Calculated properties

According to r²SCAN, CuGeAsS (space group Pmn21, #31) has an electronic contribution to the dielectric constant from r2SCAN of 14.09. According to r²SCAN, Ag4(SO4)Se (space group P213, #198) has an electronic contribution to the dielectric constant from r2SCAN of 6.29. According to r²SCAN, Cu2HgSiTe3Se (space group Cm) has an electronic contribution to the dielectric constant from r2SCAN of 13.45. According to r²SCAN, chalcopyrite magnesium germanium phosphide has an electronic contribution to the dielectric constant from r2SCAN of 8.38. According to r²SCAN, cadmium pyroniobate (space group Fd-3m, #227) has an electronic contribution to the dielectric constant from r2SCAN of 5.84. At the r²SCAN level, Na5GaGe2 (space group P21/m, #11) shows an electronic contribution to the dielectric constant from r2SCAN of 11.88. According to r²SCAN, MgZn7O8 (space group P3m1, #156) has an electronic contribution to the dielectric constant from r2SCAN of 4.05. At the r²SCAN level, ScInTe3 (space group Cmc21, #36) shows an electronic contribution to the dielectric constant from r2SCAN of 9.04. According to r²SCAN, Cu2In2SiS6 (space group Cc, #9) has an electronic contribution to the dielectric constant from r2SCAN of 7.46. According to r²SCAN, LiMgBN2 (space group I-4m2, #119) has an electronic contribution to the dielectric constant from r2SCAN of 2.99. At the r²SCAN level, HgCdS2 (space group P3m1) shows an electronic contribution to the dielectric constant from r2SCAN of 7.25. In experiments on SnO2 (P42/mnm), the electronic permittivity is 3.9 (rutile). According to r²SCAN, rutile stannic oxide has an electronic contribution to the dielectric constant from r2SCAN of 4.12.